{"compound": "Cr₂Cu₃F₁₇", "space_group": "C2/m", "system": "element: Cr", "method": "r²SCAN+U+V", "average Hubbard interaction ⟨U⟩ by the linear-response (LR) method at the r2SCAN level [eV]": 5.77, "mean extended Hubbard parameter V for metal–ligand pairs (r2SCAN, linear response) [eV]": 1.01}